Computed values

r²SCAN-D4/SMD//B3LYP-D4 predicts that the aqueous cleavage of the Si-O bond of SiF3-OSn(OH)3 (a cluster model of a silicate of Sn) by H3PO4 (3 further explicit waters, etchant at 1 mol/L, an alternative to the lowest path found, associative path) (remark: this method missed its lab check; the metal has fewer neighbors than in many solids, so may react far more easily than its film; the metal may hold too few waters; forms with a further bridge, which can be much lower, were left out) has a Gibbs energy barrier at 25 °C (largest rise from the reactants or any minimum reached first) of 50.0 kJ/mol. r²SCAN-D4/SMD//B3LYP-D4 predicts that Si-O hydrolysis of SiF3-OZr(OH)3(aq) by H2O (Zr silicate cluster) (3 additional explicit water molecules, pure water, associative mechanism) (remark: this method missed its lab check; the metal has fewer neighbors than in many solids, so may react far more easily than its film; the metal may hold too few waters; forms with a further bridge, which can be much lower, were left out) has a Gibbs energy barrier at 25 °C (largest rise from the reactants or any minimum reached first) of 45.3 kJ/mol and a log10 of the Eyring rate per bond in s⁻¹ (25 °C, in pure water) of 4.9.